Simulation summary

Crystal, System, Theory, Remark, Stable charge state q at EF = EV (Si0.75Ge0.25) [e], "q(EF = E_CBM), Si0.75Ge0.25 [e]"
near-interface V_Si in a SiO2/Si0.75Ge0.25(001) stack (Si0.75Ge0.25 strained to Si), "z = 4.8 Å into Si0.75Ge0.25, with z = 0 at interface 2, site surrounded by 1 Ge and 3 Si nearest neighbours", TASK, one site in one model; shallow levels aren't counted; a nearby site is lower; a lower state of another sort isn't counted; includes a wider rearrangement of the stack, 0.00, -2
Si vacancy near the interface of pseudomorphic Si0.75Ge0.25 on Si(001), "2.0 Å into the Si from interface 1, Si coordination 4", HISS, one site in one model; shallow levels aren't counted; a nearby site is lower; a lower state of another sort isn't counted, 1, -2